First-principles data

formula & case & theory & remark & binding energy relative to the solute's most stable bulk Ru site, negative when bound [eV] \\
\hline
interstitial N at the asymmetric 70° grain boundary (10 -6 -4 1)/(8 -6 -2 -9) in hcp Ru & site ranked 16 of 130 from the most stable by a learned potential, 0.99 solute atoms per nm² & PBEsol & not checked against measurements & -1.59 \\